{"formula": "rutile O2Sn", "case": "Au on the Sn site (Au_{Sn}), charge 0, spin 1/2, about C2h symmetry, nucleus: Au with 6 O at 2.01 to 2.20 Å, part of the defect and with the most spin", "xc": "PBEsol on HSE06 geometries", "remark": "transition-metal guests' couplings missed their lab check; the orbital term is left out, and may be large", "¹⁹⁷Au isotropic hyperfine coupling constant [MHz]": -50.3, "¹⁹⁷Au anisotropic hyperfine coupling b (A_∥ = a + 2b) [MHz]": 18.1}